Simulation summary

* Lu2PdAg (space group P4/mmm): rev-vdW-DF2 volume 21.0 Å³ per atom
* LaCu2Pt3 (space group Cmmm): hybrid DFT (HSE06) volume 17.5 Å³ per atom
* Au3Cu (space group Pm-3m, cubic), -1.5% uniaxial strain along [111]: PET-OMAD-S (machine-learned potential) (remark: without LO-TO splitting) top optical phonon 168 cm⁻¹
* BaTeSe2 (space group P4mm), +2% biaxial strain in the (001) plane: WC energy relative to the unstrained cell 11.02 meV/atom, mean in-plane stress, positive in tension 2.671 GPa
* Mg5Se2Te3 (space group I-4m2): hybrid DFT (HSE06) lowest optical phonon at the zone centre (negative if imaginary) 42.05 cm⁻¹
* BaSr2Ca2O5 (space group C2/m, monoclinic): DFT (r2SCAN) mean electron mass 0.55 electron masses
* As2SSe2 (space group C2/m, monoclinic): rev-vdW-DF2 highest zone-centre vibration of the computed cell 258.3 cm⁻¹
* LaPtNiAl (space group R3m): DFT (PBEsol) energy of formation -0.80 eV per atom
* LaYSc2Au4Si4 (space group C2/m, monoclinic): r2SCAN+SOC density of states within about 0.4 eV of the Fermi level 0.429 states/eV per atom
* Ba4SiGeS4Se4 (space group Pm): DFT (PBEsol) static permittivity 12.4
* Mg2Zn2S3Te (space group R3m), -0.75% biaxial strain in the (0001) plane: hybrid DFT (HSE06) calculated band gap 1.20 eV
* Sr4PbSe5 (space group I4/m, tetragonal): GLLB-SC mean electron mass 0.29 electron masses